Calculated properties

the reaction Cu(dmap)2* → Cu(dmap)* + dmap* on Al-terminated θ-CuAl2(001) precovered with 3.8 CH3 per nm² (1.83 nm² cell, dmap: 1-dimethylamino-2-propoxide) was studied in rev-vdW-DF2 (remark: this method missed its lab check on clean surfaces' barriers; the saddle has no imaginary mode on a rigid slab; the surface itself rearranges; the layer rearranges into a higher form than its reference, and a lower one may exist; the search may have missed a lower arrangement of the layer; it binds differently on the clean surface), where its energy of the transition state less that on the clean surface, both relative to the gas equals -0.01 eV.
hydrogen transfer to the surface (NH2* → NH* + H*) on tetragonal MoSi2(112) with Si termination and an initial Si adatom density of 16.9 nm⁻² (in-plane cell area 1.24 nm²) was studied in rev-vdW-DF2 (remark: this method missed its lab check on clean surfaces' barriers; the layer has a lower arrangement that the search missed; the surface itself rearranges; the layer rearranges into a lower form than its reference), where its energy of the transition state less that on the clean surface, both relative to the gas equals -0.50 eV.
Within r²SCAN+rVV10//rev-vdW-DF2, the reaction (Cp)* → cyclo[CCHCHCHCH]* + H* on Si-terminated CoSi2(111) precovered with 2.0 Co(Cp) per nm² (in-plane cell area 1.49 nm²) (remark: the same calculation in rev-vdW-DF2 missed its lab check on clean surfaces' barriers; the clean surface's cell may differ in width) is found to have an energy of the transition state less that on the clean surface, both relative to the gas of 0.02 eV.
Within rev-vdW-DF2, dissociation of adsorbed C2H2 into 2 adsorbed CH on Ir(111) at a Si precoverage of 16.5 nm⁻² (in-plane cell area 1.03 nm²) (remark: this method missed its lab check on clean surfaces' barriers; the layer has a lower arrangement that the search missed; the surface itself rearranges; the layer is metastable; the clean surface's value is doubtful) is found to have an energy of the transition state less that on the clean surface, both relative to the gas of 0.97 eV.
Within rev-vdW-DF2, the reaction Ru(dmbd)(CO)3* + O* → Ru(CO)3* + CH3C(CH2)C(CH2)(CH3)O* on Ru(0001) precovered with 5.0 O per nm² (1.59 nm² cell, dmbd: 2,3-dimethylbutadiene) (remark: this method missed its lab check on clean surfaces' barriers; only an estimate, as no saddle converged; the clean surface's cell may differ in width; the clean surface's value is doubtful) is found to have an energy of the transition state less that on the clean surface, both relative to the gas of 2.52 eV.
Within optB88-vdW//rev-vdW-DF2, the reaction Si2H6* + Br* → SiH3SiH2* + HBr* on Si-terminated C54-TiSi2(111) precovered with 8.8 Br per nm² (in-plane cell area 1.36 nm²) (remark: the same calculation in rev-vdW-DF2 missed its lab check on clean surfaces' barriers; the layer has a lower arrangement that the search missed; the barrier may be too high, as the path starts above the reactants' lowest state; the surface itself rearranges; the layer rearranges into a lower form than its reference; the search may have missed a lower arrangement of the layer; may include a further rebuilding of the surface; the layer is metastable; it binds differently on the clean surface) is found to have an energy of the transition state less that on the clean surface, both relative to the gas of 1.44 eV.
Within optB88-vdW//rev-vdW-DF2, H2* → 2 H* on C6H6-precovered Mo(110) (1.1 C6H6/nm²) (in-plane cell area 1.75 nm²) (remark: the same calculation in rev-vdW-DF2 missed its lab check on clean surfaces' barriers; the clean surface's cell may differ in width) is found to have an energy of the transition state less that on the clean surface, both relative to the gas of 0.01 eV.
Within optB88-vdW//rev-vdW-DF2, the reaction SiH2Cl2* → SiH2Cl* + Cl* on Ni/Si-terminated NiSi(111) precovered with 1.9 acac per nm² (1.54 nm² cell, acac: acetylacetonate) (remark: the same calculation in rev-vdW-DF2 missed its lab check on clean surfaces' barriers; it binds differently on the clean surface; the clean surface's cell may differ in width; the clean surface's value is doubtful) is found to have an energy of the transition state less that on the clean surface, both relative to the gas of -0.26 eV.
Within optB88-vdW//rev-vdW-DF2, the formation of Ni(CO)3* and CO* from Ni(CO)4* on the Al/Ni-terminated (110) facet of NiAl already carrying 22.4 Ni adatoms per nm² (in-plane cell area 0.94 nm²) (remark: the same calculation in rev-vdW-DF2 missed its lab check on clean surfaces' barriers; it binds differently on the clean surface) is found to have an energy of the transition state less that on the clean surface, both relative to the gas of -1.91 eV.
the reaction Rh(C2H4)2(Cp)* → Rh(cyclo[CCHCHCHCH])(C2H4)2* + H* on Rh(111) precovered with 10.2 O per nm² (in-plane cell area 1.57 nm²) was studied in r²SCAN+rVV10//rev-vdW-DF2 (remark: the same calculation in rev-vdW-DF2 missed its lab check on clean surfaces' barriers; the slab's lower magnetic state isn't used; it binds differently on the clean surface), where its energy of the transition state less that on the clean surface, both relative to the gas equals 0.19 eV.
the reaction Ni(CH2CHCH2)(Cp)* → Ni(cyclo[CCHCHCHCH])(CH2CHCH2)* + H* on Si-terminated NiSi2(111) precovered with 5.2 I per nm² (in-plane cell area 1.15 nm²) was studied in rev-vdW-DF2 (remark: this method missed its lab check on clean surfaces' barriers; the surface itself rearranges; DFT didn't follow the whole path; it binds differently on the clean surface), where its energy of the transition state less that on the clean surface, both relative to the gas equals 1.82 eV.
Within r²SCAN+rVV10//rev-vdW-DF2, the reaction AlH3(N(CH3)3)* → AlH2(N(CH3)3)* + H* on Al-terminated RuAl(100) precovered with 2.5 acac per nm² (1.61 nm² cell, acac: acetylacetonate) (remark: the same calculation in rev-vdW-DF2 missed its lab check on clean surfaces' barriers; the clean surface's cell may differ in width) is found to have an energy of the transition state less that on the clean surface, both relative to the gas of 0.16 eV.
Within r²SCAN+rVV10//rev-vdW-DF2, the reaction ScBr* → Sc* + Br* on Al/Sc-terminated Al3Sc(111) precovered with 12.1 N per nm² (in-plane cell area 1.16 nm²) (remark: the same calculation in rev-vdW-DF2 missed its lab check on clean surfaces' barriers; the layer has a lower arrangement that the search missed; the barrier may be too high, as the path starts above the reactants' lowest state; the saddle has no imaginary mode on a rigid slab; the surface itself rearranges; the layer rearranges into a higher form than its reference, and a lower one may exist; may include a further rebuilding of the surface) is found to have an energy of the transition state less that on the clean surface, both relative to the gas of -2.92 eV.
Within rev-vdW-DF2, the reaction HCl* → Cl* + H* on Co/Si-terminated CoSi(100) precovered with 8.5 Cl per nm² (1.17 nm² cell) (remark: this method missed its lab check on clean surfaces' barriers; the surface itself rearranges; it binds differently on the clean surface) is found to have an energy of the transition state less that on the clean surface, both relative to the gas of 0.96 eV.